| Formula | Symmetry | Case | Method | Remark | Result |
|---|---|---|---|---|---|
| a-InGaZnO (In:Ga:Zn = 4:1:1) | - | Ga atom (with a share of the trapped electrons; neighbours O at 1.81, 1.87 and 1.93 Å; nearest metal In at 2.90 Å; 1.49 Å from the defect) at an O vacancy (charge 0; the missing O was bonded to 3 In and 1 Ga; nearest metals Ga at 1.5 Å, In at 1.8 Å, In at 2.3 Å, In at 2.8 Å and In at 3.8 Å) | LAK ΔSCF on r2SCAN geometries | not checked against measurements; a learned potential made the glass | Ga 2p chemical shift in binding energy, referenced to the average of all Ga sites in the defect-free film -0.31 eV |
| carbon (C) | Fd3̄m | (100) biaxial tension, equal in-plane strains, zero out-of-plane normal stress | r2SCAN meta-GGA | - | perpendicular strain ε_⊥ at an in-plane biaxial strain of 12% -2.4 %; perpendicular strain ε_⊥ at an in-plane biaxial strain of 14% -2.7 %; perpendicular strain ε_⊥ at an in-plane biaxial strain of 16% -3.1 %; perpendicular strain ε_⊥ at an in-plane biaxial strain of 18% -3.4 %; perpendicular strain ε_⊥ at an in-plane biaxial strain of 20% -3.9 %; perpendicular strain ε_⊥ at an in-plane biaxial strain of 22% -4.5 % |
| bare Ru(0001) | - | reaction HfCp(NMe2)3 → Hf(C5H5)(NMe2)2* + NMe2* (HfCp(NMe2)3 = (cyclopentadienyl)tris(dimethylamido)hafnium) at a full inhibitor layer of trimethoxy(propyl)silane (bound by Si(nPr)(OMe)3 → SiC6H15O3* + ½ H2; 1.9 per nm²), 1.57 nm² cell, gas at 10 Pa | transition-state theory on r2SCAN+rVV10 | not checked against measurements; the inhibitors move aside, over an unknown barrier; with estimated vibrations | log10 of the frequency factor for reaction of the adsorbed molecule in s⁻¹ at 250 °C 8.4; log k (base 10, k in s⁻¹) for the surface reaction from the adsorbed state at 250 °C -17.1 |
| InGaZnO₄ in the amorphous phase | - | O atom (bonded to 2 In and 1 Zn; 3.47 Å from the defect) at interstitial H (charge -1; as H on metal; nearest metals Zn at 1.6 Å, Zn at 1.7 Å, Zn at 3.0 Å, Ga at 3.1 Å and Zn at 3.2 Å) | HSE06 on r2SCAN geometries | such values missed their lab check; a learned potential made the glass; usually not the lowest form at this charge | ¹⁷O quadrupolar coupling constant C_Q 3.39 MHz |